DFT results

ZrN (P63/mmc) was studied in PBEsol (remark: doubtful), where its average band velocity magnitude at EF equals 4.914 10⁵ m/s.
Within r2SCAN, rhombohedral In₂CO (R3m) (remark: doubtful) is found to have an average band velocity magnitude at EF of 3.764 10⁵ m/s.